First-principles data

Q: What does PBEsol on HSE06 geometries give for a gallium monovacancy (VGa) in wurtzite GaN (charge 0, spin 3/2, about C3v symmetry, nucleus: Ga with 4 N at 1.95 to 1.96 Å, 3.56 Å from the atom with the most spin, mean of 3 alike)?
A: The CQ(⁶⁹Ga) is 2.05 MHz and the local spin population from Voronoi analysis is -0.001 electrons.